| compound | case | method | remark | result |
|---|---|---|---|---|
| a-InGaO (In:Ga = 3:1) | In atom (bonded to 5 O; 3.61 Å from the defect) at interstitial H (charge -1; as a hydroxyl; nearest metals In at 2.6 Å, In at 2.7 Å, In at 2.8 Å, In at 2.9 Å and In at 3.1 Å) | LAK on r²SCAN geometries | such values missed their lab check, which had only other elements; a learned potential made the glass; it may ionize in a larger cell; metals trap two of the electrons, and in HSE06 such forms are almost never as stable as charge +1; the sign means little, as η is near 1 | C_Q(¹¹⁵In) 234 MHz |
| InGaZnO4 quenched into the amorphous state at 270 K ps⁻¹ | In atom (with a share of the trapped electrons; neighbours O at 2.06, 2.15 and 2.23 Å; nearest metal Ga at 2.57 Å; 3.79 Å from the defect) at interstitial H (charge -1; as a hydroxyl; nearest metals Zn at 2.6 Å, Zn at 2.7 Å, Zn at 2.8 Å, In at 2.9 Å and In at 3.3 Å) | HSE06 on r²SCAN geometries | such values missed their lab check, which had only other elements; a learned potential made the glass; metals trap two of the electrons, and in HSE06 such forms are almost never as stable as charge +1; includes a lasting rearrangement of the glass | C_Q(¹¹⁵In) -375 MHz; electric-field-gradient (EFG) asymmetry η 0.33 |
| amorphous In-Ga-Zn oxide (In:Ga:Zn = 5:1:6) | In atom (bonded to 5 O; 2.78 Å from the defect) at interstitial H (charge +1; as a hydroxyl; nearest metals Zn at 2.2 Å, Zn at 2.3 Å, Zn at 2.4 Å, In at 2.8 Å and In at 2.9 Å) | HSE06 on r²SCAN geometries | such values missed their lab check, which had only other elements; a learned potential made the glass | C_Q(¹¹⁵In) 334 MHz |
| a-InZnO (In:Zn = 1:1) | In atom (bonded to 5 O; 2.74 Å from the defect) at an O vacancy holding one H (charge +1; as H on metal; the missing O was bonded to 3 In and 1 Zn; nearest metals Zn at 2.0 Å, In at 2.2 Å, In at 2.2 Å, In at 2.7 Å and Zn at 3.3 Å) | HSE06 on r²SCAN geometries | such values missed their lab check, which had only other elements; a learned potential made the glass | C_Q(¹¹⁵In) -280 MHz |
| amorphous In-Ga-Zn oxide (In:Ga:Zn = 1:1:4) | In atom (bonded to 5 O; 3.57 Å from the defect) at interstitial H (charge -1; as H on metal; nearest metals Ga at 1.5 Å, Ga at 2.3 Å, Zn at 2.5 Å, Zn at 3.0 Å and Ga at 3.1 Å) | LAK on r²SCAN geometries | such values missed their lab check, which had only other elements; a learned potential made the glass; usually not the lowest form at this charge | C_Q(¹¹⁵In) -224 MHz |
| amorphous oxide with a metal composition of In:Ga:Zn = 10:1:1 | In atom (bonded to 6 O; to 5 O without the defect; 2.51 Å from the defect) at interstitial H (charge +1; as a hydroxyl; nearest metals In at 2.5 Å, In at 2.6 Å, In at 2.8 Å, In at 2.9 Å and In at 2.9 Å) | HSE06 on r²SCAN geometries | such values missed their lab check, which had only other elements; a learned potential made the glass; the structure isn't a minimum in HSE06; includes a lasting rearrangement of the glass | C_Q(¹¹⁵In) -172 MHz |
| amorphous oxide with a metal composition of In:Ga:Zn = 4:2:3 | In atom (bonded to 6 O at 2.10 to 2.43 Å), defect-free, quenched sample 2 | r²SCAN with semicore states | such values missed their lab check, which had only other elements; a learned potential made the glass; the sign means little, as η is near 1 | C_Q(¹¹⁵In) 270 MHz |
| a-InZnO (In:Zn = 5:1) | In atom (bonded to 5 O at 2.02 to 2.29 Å), defect-free, quenched sample 2 | HSE06 on r²SCAN geometries | such values missed their lab check, which had only other elements; a learned potential made the glass | C_Q(¹¹⁵In) -439 MHz |
| amorphous oxide with a metal composition of In:Ga:Zn = 5:1:3 | In atom (neighbours O at 2.04, 2.10, 2.17, 2.29 and 2.34 Å; nearest metal Zn at 3.05 Å; 2.49 Å from the defect) at interstitial H (charge +1; as a hydroxyl; nearest metals In at 2.5 Å, In at 2.6 Å, In at 2.7 Å, In at 2.7 Å and In at 3.0 Å) | LAK on r²SCAN geometries | such values missed their lab check, which had only other elements; a learned potential made the glass | C_Q(¹¹⁵In) 296 MHz; electric-field-gradient (EFG) asymmetry η 0.44 |
| amorphous oxide with a metal composition of In:Ga:Zn = 3:1:1 | In atom (bonded to 5 O; to 6 O without the defect; 3.75 Å from the defect) at an O vacancy holding two H (charge 0; as two H on metals; the missing O was bonded to 3 In and 1 Ga; nearest metals Ga at 1.8 Å, In at 2.3 Å, In at 2.7 Å, In at 2.7 Å and In at 3.4 Å) | r²SCAN | such values missed their lab check, which had only other elements; a learned potential made the glass | C_Q(¹¹⁵In) 209 MHz; electric-field-gradient (EFG) asymmetry η 0.82 |
| amorphous oxide with a metal composition of In:Ga:Zn = 2:1:2 | In atom (bonded to 5 O; 3.95 Å from the defect) at interstitial H (charge -1; as a hydroxyl; nearest metals Zn at 2.4 Å, Zn at 2.4 Å, Zn at 2.6 Å, In at 2.9 Å and In at 3.0 Å) | r²SCAN | such values missed their lab check, which had only other elements; a learned potential made the glass; it may ionize in a larger cell; metals trap two of the electrons, and in HSE06 such forms are almost never as stable as charge +1; includes a lasting rearrangement of the glass | C_Q(¹¹⁵In) -275 MHz; electric-field-gradient (EFG) asymmetry η 0.66 |
| non-crystalline In2O3 | In atom (bonded to 6 O at 2.11 to 2.48 Å), defect-free, quenched sample 2 | r²SCAN | such values missed their lab check, which had only other elements; a learned potential made the glass | C_Q(¹¹⁵In) 267 MHz; electric-field-gradient (EFG) asymmetry η 0.37 |